DFT results

## m-HfO<sub>2</sub>, F at an interstitial site, N↑ − N↓ equivalent to 1 μB at q = 0 and 0 μB at q = -1, higher-lying local minimum at q = 0
hybrid DFT (HSE06) results
remark: from an extrapolated curve; such values missed their lab check
E(q = 0, R<sub>eq</sub> of q = -1) − E(q = 0, R<sub>eq</sub> of q = 0): 1.39 eV
dimensionless Huang–Rhys coupling constant S for the defect relaxing in charge state 0 from its charge -1 geometry: 42